Simulation summary

crystal	case	functional	remark	Cu 2p3/2 core-level binding energy relative to E_F (calibrated against one experimental peak) [eV]	binding energy offset of the copper 2p3/2 photoemission peak from the substrate's own peak [eV]
bare Cu(111)	surface Cu atom (bonded to 9 Cu, and to Cl of the adsorbate; level with the adsorbate-free surface's top heavy atom; one of 9 alike) beside reacted SbCl3 (split into Sb (on Cu) and 3 × Cl (on Cu)), coverage 1.14 per nm²	PBEsol ΔSCF on r²SCAN+rVV10 geometries	its lab check passed, but had no case like this; other products may be lower	932.65	-0.16